[r2SCAN+U] Ca₂Fe₃O₈ [P1̄], (1̄11)-oriented surface, terminated by O over O and O: outward relaxation of surface O atoms relative to the slab center = -0.02 Å
[DFT-r2SCAN] Cu₂Cd₀.₂₅Mn₀.₇₅SiSe₄ [Pmn2₁], disordered solid solution: mixing enthalpy ΔH_mix = 0.7 meV per atom, ΔH_mix/[x(1 − x)] = 0.028 eV per shared site, net spin moment m_s = 0.00 Bohr magnetons per atom, D_calc = 5.13 g/cm^3, excess volume relative to Vegard's law = 0.0 %